DFT results

At the r2SCAN level, substitutional Pb on the Si site at the Lomer dislocation core in silicon (space group Fd-3m) (Burgers vector 1/2⟨110⟩, line along ⟨110⟩, glide plane (001), core structure: 5/7 ring, one defect per 15.4 Å of line) (remark: the crystal between the cell's cores is strongly sheared) shows a dNN(Pb) at the dislocation core, q = 0 of 2.67 Å, a Löwdin atomic charge of Pb at the dislocation core (defect charge state 0) of 0.08 e, a lowest-energy site to core center distance (q = 0) of 3.0 Å and a Voronoi excess volume, before segregation, of its most favourable core site at charge 0 of 20.7 %.